| formula | case | functional | remark | result |
|---|---|---|---|---|
| wurtzite-type GaN with magnesium substituted on 12.5% and tin on 12.5% of the cation sites | single-domain, fully relaxed Ga$_{36}$Mg$_{6}$Sn$_{6}$N$_{48}$ supercell, one special quasi-random structure | HSE06 hybrid DFT | not checked against measurements | elastic constant C11 322 GPa; elastic constant C12 124 GPa; elastic constant C13 94 GPa; elastic constant C33 329 GPa; elastic constant C44 88 GPa |
| polar Pca2₁ phase of ZrO$_{2}$ with 12.5 cat.% La and 6.25 cat.% Mo | fully relaxed, one Zr$_{26}$La$_{4}$Mo$_{2}$O$_{64}$ special quasirandom structure (SQS), single-domain, x_1 along the long axis and x_3 along P, with P referenced to fluorite | DFT (PBEsol) | not checked against measurements | elastic constant C11 262 GPa; elastic constant C22 315 GPa; elastic constant C33 317 GPa; elastic constant C23 121 GPa; elastic constant C13 93 GPa; elastic constant C12 112 GPa |
| w-ZnO with 2.08% Zr and 2.08% compensating vacancies on the cation sublattice | single-domain, fully relaxed Zn$_{46}$ZrO$_{48}$ supercell, one special quasi-random structure | r2SCAN+rVV10 | not checked against measurements | elastic constant C11 198 GPa; elastic constant C12 126 GPa; elastic constant C13 109 GPa; elastic constant C33 199 GPa; elastic constant C44 36 GPa |
| Li-doped wurtzite ZnO with 4.17% cation substitution and compensating O vacancies on 2.08% of O sites | single-domain, fully relaxed Zn$_{46}$Li$_{2}$O$_{47}$ supercell, one special quasi-random structure | DFT (PBEsol) | not checked against measurements | elastic constant C11 187 GPa; elastic constant C12 114 GPa; elastic constant C13 100 GPa; elastic constant C33 196 GPa; elastic constant C44 33 GPa |
| polar Pca2₁ phase of HfO$_{2}$ with 9.38 cat.% Sc and 9.38 cat.% V | fully relaxed, one Hf$_{26}$Sc$_{3}$V$_{3}$O$_{64}$ special quasirandom structure (SQS), single-domain, x_1 along the long axis and x_3 along P, with P referenced to fluorite | r2SCAN meta-GGA | not checked against measurements | elastic constant C11 291 GPa; elastic constant C22 360 GPa; elastic constant C33 364 GPa; elastic constant C23 121 GPa; elastic constant C13 73 GPa; elastic constant C12 108 GPa |
| wurtzite-type GaN with beryllium substituted on 4.17% and hafnium on 4.17% of the cation sites | single-domain, fully relaxed Ga$_{44}$Be$_{2}$Hf$_{2}$N$_{48}$ supercell, one special quasi-random structure | DFT (PBEsol) | not checked against measurements | elastic constant C11 331 GPa; elastic constant C12 128 GPa; elastic constant C13 98 GPa; elastic constant C33 359 GPa; elastic constant C44 88 GPa |